Calculated properties

ωB97X-D3(BJ) run on exchange reaction MoF5(g) + Al(N(CH3)2)3(g) → Mo(N(CH3)2)F4(g) + Al(N(CH3)2)2F(g) finished: Mo-N distance (new bond in the first product) = 1.86 Å, Mo-N Mayer bond order (new bond in the first product) = 1.33, Hirshfeld charge on the Mo in the first product = 0.96 e, Al-F distance (new bond in the second product) = 1.66 Å, Al-F Mayer bond order (new bond in the second product) = 1.05, Hirshfeld charge on the Al in the second product = 0.64 e
ωB97X-D3(BJ) run on gas-phase MoO2F2 + (CH3)3CNH2 ⟶ MoO2((CH3)3CNH)F + HF finished: Mo-N distance (new bond in the first product) = 1.90 Å, Mo-N Mayer bond order (new bond in the first product) = 1.06, Hirshfeld charge on the Mo in the first product = 0.97 e, H-F distance (new bond in the second product) = 0.93 Å, H-F Mayer bond order (new bond in the second product) = 0.97
ωB97X-D3(BJ) run on gas-phase MoO2F2 + (CH3)2NNH2 ⟶ MoO2(CH3N(CH3)NH)F + HF finished: Mo-N distance (new bond in the first product) = 2.00 Å, Mo-N Mayer bond order (new bond in the first product) = 1.28, Hirshfeld charge on the Mo in the first product = 0.93 e, H-F distance (new bond in the second product) = 0.93 Å, H-F Mayer bond order (new bond in the second product) = 0.97